{"compound": "LaLi2In intermetallic", "space_group": "Fm-3m", "system": "at 2 GPa", "method": "PET-OMat-S (machine-learned potential)", "lowest zone-centre optic mode frequency (negative when imaginary) [cm-1]": 102.8}
{"compound": "cubic CsPbF3", "space_group": "Pm-3m", "method": "DFT (PBE)", "lowest zone-centre optic mode frequency (negative when imaginary) [cm-1]": -49.12}